[transition-state theory on r²SCAN+rVV10 (no better than guessing on published processes)] clean Ru(0001) vs. methylated amorphous SiO2 as a proxy for SiOCH, with Si-CH3 and OH densities of 2.8 and 1.4 nm⁻², initial uptake of bis(2,4-dimethylpentadienyl)ruthenium after the inhibitor aniline (100 Pa; a layer with a one-molecule gap in each cell wherever it stays), p_precursor = 10 Pa (remark: this method missed its lab check on sticking probabilities; first steps on ideal surfaces, not a film's selectivity; one patch of a glass that a learned potential made; the slab may have a lower form; this approach missed its lab check on selectivity; uptake on Ru(0001) may be too high; uptake on SiOCH is rough): log10 of the uptake rate ratio of Ru(0001) to SiOCH at 150 °C = 10.8, log10 of the uptake rate ratio of Ru(0001) to SiOCH at 250 °C = 9.5, log10 of the uptake rate ratio of Ru(0001) to SiOCH at 350 °C = 8.7